First-principles data

formula & space group & case & method & result \\
\hline
9R-ZnS & - & neutral zinc vacancy (V$_{Zn}$) (site 1 of 3), 24-site supercell & DFT (PBE) & mean radial displacement of the defect's first coordination shell (positive outward) -0.001 Å; largest host-atom relaxation distance 0.046 Å \\
LiNiOS & P3m1 & (11-20) surface, 7.5 Å film & DFT (PBEsol) & average nearest-neighbor distance 1.929 Å; slab thickness between the outermost nuclei 7.497 Å; separation of the closest pair of atoms 1.791 Å \\